Within RPBE//rev-vdW-DF2, the decomposition of adsorbed cyclo[C(CC)CCCHCHCH] to adsorbed cyclo[CCCCHCHCH] and adsorbed C2 on Ru(10-15) (remark: not checked against measurements) is found to have a reaction energy for separately adsorbed reactants and products of -0.09 eV.

Within optB88-vdW//r2SCAN+rVV10, the reaction MoO2Cl2 → MoO2Cl* + Cl* at a full inhibitor layer of CF3COOH (bound by CF3COOH → C2OF3* + O* + ½ H2; 3.9 per nm²), less one molecule per cell, on bare (110) face of molybdenum (A = 1.54 nm² per cell) (remark: not checked against measurements) is found to have a reaction energy from the separated reactants to the adsorbed products of -1.48 eV.